crystal & symmetry & system & method & remark & highest-frequency Γ mode without LO–TO splitting [cm-1] \\
\hline
V2PdAg & P4/mmm & - & PBEsol & without LO-TO splitting & 243 \\
rhombohedral Pb4ZnSe3Te2 & R-3m & - & GFN1-xTB (tight binding) & without LO-TO splitting & 181 \\
tetragonal MgLa2Zn3 & P4/mmm & - & SevenNet-0 (machine-learned potential) & without LO-TO splitting & 184 \\
Fe12NiPd3 & Pm-3m & - & PBEsol & without LO-TO splitting & 291 \\
Zr4MoN5 & R-3m & - & MACE-MPA-0 (machine-learned potential) & without LO-TO splitting & 458 \\
Ni2CoSi & F-43m & - & MACE-MPA-0 (machine-learned potential) & without LO-TO splitting & 279 \\
orthorhombic TaSbO5 & Pmc2_1 & - & PBEsol & without LO-TO splitting & 974 \\
HfZrSi2 & P4/mmm & +3% uniaxial strain along [100], other dimensions held & PBEsol & without LO-TO splitting & 364 \\
tetragonal PtCu8 & I4/mmm & - & EAM (force field) & without LO-TO splitting & 251 \\
monoclinic TaWHf2C4 & C2/m & - & PET-OMat-S (machine-learned potential) & without LO-TO splitting & 706 \\
tetragonal PbSn2Be2Te5 & I4mm & - & PET-OMat-S (machine-learned potential) & without LO-TO splitting & 474 \\
Y6SiGe5 & C2 & - & SevenNet-l3i5 (machine-learned potential) & without LO-TO splitting & 260 \\